First-principles data

monoclinic BaZn2As2O8 in P21/c was studied in r2SCAN shifted to the HSE06 gap, where its optical absorption edge at 1 μm⁻¹ (direct transitions only) equals 5.52 eV, its computed absorption onset relative to the band gap equals 0.32 eV, its optical absorption edge at 10 μm⁻¹ (direct transitions only) equals 6.07 eV, its direct contribution to the absorption coefficient at 589 nm equals 0.00 per μm and its photovoltaic efficiency limit of a 0.5 μm film from direct optical transitions equals 0.0 %.

monoclinic PuK2O3 in C2/m was studied in r2SCAN shifted to the HSE06 gap, where its optical absorption edge at 1 μm⁻¹ (direct transitions only) equals 2.89 eV, its computed absorption onset relative to the band gap equals 0.15 eV, its optical absorption edge at 10 μm⁻¹ (direct transitions only) equals 3.10 eV, its direct contribution to the absorption coefficient at 589 nm equals 0.00 per μm and its photovoltaic efficiency limit of a 0.5 μm film from direct optical transitions equals 5.5 %.

Within r2SCAN+U shifted to the HSE06 gap, BiCrUO6 in P-31c is found to have an optical absorption edge at 1 μm⁻¹ (direct transitions only) of 3.09 eV, a computed absorption onset relative to the band gap of 0.03 eV, an optical absorption edge at 10 μm⁻¹ (direct transitions only) of 3.63 eV, a direct contribution to the absorption coefficient at 589 nm of 0.00 per μm and a photovoltaic efficiency limit of a 0.5 μm film from direct optical transitions of 2.8 %.

Na2Y(CO3)2(OH) in C2/c was studied in r2SCAN+rVV10 shifted to the HSE06 gap, where its optical absorption edge at 1 μm⁻¹ (direct transitions only) equals 6.84 eV, its computed absorption onset relative to the band gap equals 0.12 eV, its optical absorption edge at 10 μm⁻¹ (direct transitions only) equals 8.12 eV, its direct contribution to the absorption coefficient at 589 nm equals 0.00 per μm and its photovoltaic efficiency limit of a 0.5 μm film from direct optical transitions equals 0.0 %.

Within r2SCAN shifted to the HSE06 gap, perovskite ScGdO3 is found to have an optical absorption edge at 1 μm⁻¹ (direct transitions only) of 6.29 eV, a computed absorption onset relative to the band gap of 0.10 eV, an optical absorption edge at 10 μm⁻¹ (direct transitions only) of 6.50 eV, a direct contribution to the absorption coefficient at 589 nm of 0.00 per μm and a photovoltaic efficiency limit of a 0.5 μm film from direct optical transitions of 0.0 %.

orthorhombic BaGe6N8 in Imm2 was studied in r2SCAN shifted to the HSE06 gap, where its optical absorption edge at 1 μm⁻¹ (direct transitions only) equals 4.61 eV, its computed absorption onset relative to the band gap equals 0.42 eV, its optical absorption edge at 10 μm⁻¹ (direct transitions only) equals 4.72 eV, its direct contribution to the absorption coefficient at 589 nm equals 0.00 per μm and its photovoltaic efficiency limit of a 0.5 μm film from direct optical transitions equals 0.0 %.

Within r2SCAN+rVV10 shifted to the HSE06 gap, triclinic C18H20N2O4S2 in P-1 is found to have an optical absorption edge at 1 μm⁻¹ (direct transitions only) of 4.12 eV, a computed absorption onset relative to the band gap of 0.18 eV, an optical absorption edge at 10 μm⁻¹ (direct transitions only) of 4.13 eV, a direct contribution to the absorption coefficient at 589 nm of 0.00 per μm and a photovoltaic efficiency limit of a 0.5 μm film from direct optical transitions of 0.0 %.

orthorhombic PtK2Cl3F in Amm2 was studied in r2SCAN+rVV10 shifted to the HSE06 gap, where its optical absorption edge at 1 μm⁻¹ (direct transitions only) equals 4.49 eV, its computed absorption onset relative to the band gap equals 1.26 eV, its optical absorption edge at 10 μm⁻¹ (direct transitions only) equals 5.63 eV, its direct contribution to the absorption coefficient at 589 nm equals 0.00 per μm and its photovoltaic efficiency limit of a 0.5 μm film from direct optical transitions equals 0.2 %.